Within LDA, Te substituting for S in NbMoSSe3 (No. 25) (1 out of 4) is found to have a density of states within about 0.4 eV of the Fermi level of 0.554 states/eV per atom.
Within r²SCAN, FeCo2Al3(101) surface (No. 123) (10.7-Å-thick slab) is found to have a density of states within about 0.2 eV of the Fermi level of 0.425 states/eV per atom, a spin polarisation near the Fermi level of 0.43 % and a largest spin moment on one atom of 2.833 μB.
Within PET-OMAD-S (machine-learned potential), a neutral As monovacancy (site 1 of 2) in cadmium diarsenide (CdAs2) (No. 33) (Cd-rich case, periodic cell with 24 atoms) is found to have a formation energy of 1.41 eV.
Sb substituting for Nb in A15 Nb3Sn (Pm-3n) (1 in 24) was studied in HSE, where its substitution energy equals -0.01 eV.
Within vdW-DF2, the (010) surface of TiTaW2 (Imm2) (6.8 Å film) is found to have a density of states within about 0.2 eV of the Fermi level of 1.267 states/eV per atom.
Zr substituting for Hf (site 1 of 2) in Hf2TiN3 (P21/m) (25% Zr) was studied in GGA-PBEsol, where its density of states within about 0.4 eV of the Fermi level equals 0.352 states/eV per atom.
Within GGA-PBEsol, NaPbIrH6(110) surface (No. 216) (5.2-Å-thick slab) is found to have a theoretical band gap of 2.11 eV.
Within r²SCAN, Tl substituting for Ga in InGaAlSb3 (No. 3) (1 out of 4) is found to have a lattice constant a of 6.335 Å, a lattice constant b of 6.343 Å, a lattice constant c of 9.983 Å, a mean distance from the doped site to its 4 nearest neighbours of 2.854 Å and a change in volume per atom of 2.117 %.
NbV3Cu8 (C2/m) was studied in r²SCAN, where its density of states within about 0.4 eV of the Fermi level equals 0.689 states/eV per atom and its energy of mixing from NbCu2 and VCu2 in the Immm structure equals 1.442 meV/atom.
Within mBEEF, a neutral Te-on-Sb antisite (site 2 of 5) in ScSb5Se3Te6 (P1) (30-atom cell, from the pure elements) (remark: doubtful: it includes the strain energy of another functional's geometry) is found to have a formation energy of 1.05 eV.
Within r²SCAN, Y2Cr2CSi2(100) surface (No. 12) (4.3-Å-thick slab) is found to have a density of states within about 0.2 eV of the Fermi level of 0.461 states/eV per atom and a spin polarisation near the Fermi level of 48.17 %.
Within r²SCAN, a neutral H vacancy (site 4 of 5) in KMgH9C2O10 (P-1) (46-atom cell) is found to have a net spin moment of the cell of 1 μB and a largest spin moment on one atom of 0.418 μB.
The (100) surface of TiIr2Ga (I4/mmm) (8.1 Å film) was studied in GGA-PBEsol, where its theoretical band gap equals 0.00 eV.
A neutral Bi-on-Hf antisite (site 1 of 2) in Hf4SnC2Bi (No. 187) (32-atom host supercell) was studied in GGA-PBEsol, where its density of states within about 0.4 eV of the Fermi level equals 0.396 states/eV per atom.
The (11-20) surface of thallium arsenic selenide (Tl3AsSe3) (No. 160) (14.7-Å-thick slab) was studied in HSE06@PBE, where its ionization energy equals 4.99 eV.
Co substituting for Pd (4-fold site) in YPd3Al2 (No. 194) (1 out of 24) was studied in HSE, where its density of states within about 0.4 eV of the Fermi level equals 0.328 states/eV per atom.